At the optB88-vdW level, Ta4GaTe2Se2S4 (Imm2) (remark: doubtful: the cell and its end members may not have kept one structure) shows an energy of mixing ΔE_mix (reference states: Ta4GaTe4S4 and Ta4GaSe4S4, both in space group F-43m) of 5.590 meV per atom.